compound	space group	method	remark	formation enthalpy [eV atom⁻¹]
BiCaFSe₂	No. 129	AM05	doubtful: it includes the strain energy of another functional's geometry	-1.77
Cd₂CuV	No. 123	r²SCAN	-	0.18
AuBr₂ClK₂Rb₂	No. 10	PET-OMAD-S (machine-learned potential)	-	-1.41
GeVW	No. 129	vdW-DF2	doubtful: it includes the strain energy of another functional's geometry	0.29
V8N	P42/mnm	PET-OMat-S (machine-learned potential)	-	-0.33
Al₂Ir₂MnNb₂Ni	No. 115	r²SCAN	-	-0.57
Cd2PbSiAs4	I-42m	r²SCAN	-	-0.11
ordered Ba₀.₅Ca₀.₅Y₂O₄	No. 216	r²SCAN	-	-3.64
PbHgSe2	P4/mmm	PET-OMat-S (machine-learned potential)	-	-0.27
O₄PtZr	No. 109	r²SCAN	-	-2.13
Ag₂AlBaS₄	No. 121	GGA-PBEsol	-	-0.97
Cd₂ClSb	No. 160	r²SCAN	-	-0.42
VMoMnGe	F-43m	r²SCAN	not the ground state; doubtful	-0.11
FeMnWZn	No. 216	GGA-PBEsol	-	0.05
CrCs₃O₈	No. 121	r²SCAN	-	-1.28
Mn₅S₆	No. 163	OFR2	not the ground state; doubtful	-0.68